Computed values

Q: What does PBE+D3 give for BiLiF4 in R-3m (remark: doubtful)?
A: The average electron effective mass is 1.28 m_e.

Task: estimate the GGA-PBE result for ZnHgS2 in P3m1 (on the lattice of CdHgS2).
Answer: minimum optical phonon frequency ω_min at the Γ point (imaginary modes negative) 41.94 cm⁻¹

Q: What does GGA-PBEsol give for cubic strontium hafnium oxide in Pm-3m?
A: The average electron effective mass is 0.47 m_e.

Q: What does WC give for Ga3InN3As in P3m1?
A: The average DOS within approximately ±0.2 eV of the Fermi level is 0.120 states/eV per atom.

Task: estimate the r²SCAN+D3(BJ) result for distrontium nitride (Sr2N) in R-3m.
Answer: mean atomic volume 29.2 Å3/atom

Task: estimate the SevenNet-l3i5 (machine-learned potential) result for InScSiGeO7 in C2 (C2 order with 100% unlike pairs).
Answer: mean atomic volume 12.6 Å3/atom

Q: What does GGA-PBEsol give for potassium hexafluororhodate(IV) (K2RhF6) in P-3m1?
A: The net magnetic moment μ is 0.11 μ_B/atom.

Task: estimate the GGA-PBEsol result for Mo2Zr3HfN6 in P-3m1 (+1% biaxial strain in the (11-20) plane).
Answer: strain component in the direction normal to (11-20) -0.720 %

Task: estimate the PET-MAD-S 1.6 (machine-learned potential) result for NbTaS8 in P422.
Answer: G_VRH 56.17 GPa, VRH Young's modulus 131.1 GPa, C11 173.2 GPa, C12 28.75 GPa, C13 9.78 GPa and C33 150.8 GPa

Task: estimate the r²SCAN result for PtTiSi2 in Pmma.
Answer: formation energy from the elements -0.59 eV/atom

Task: estimate the r²SCAN result for zirconium titanate (ZrTiO4) in Pmmm (remark: doubtful).
Answer: average electron effective mass 0.96 m_e

Q: What does LDA give for HgTi2C2 in P4mm (-1.5% uniaxial strain along [110])?
A: The average DOS within approximately ±0.2 eV of the Fermi level is 0.281 states/eV per atom.